DFT results

compound  space group  theory  remark  highest zone-center phonon frequency [cm⁻¹]
Ba₂ScAuSe₆  Fm-3m  MACE-MPA-0 (machine-learned potential)  without LO-TO splitting  222